Within N12-SX, the (10-10) surface of Be3N2 (space group P63/mmc) (9.8 Å film) is found to have an electron affinity χ of 1.6 eV.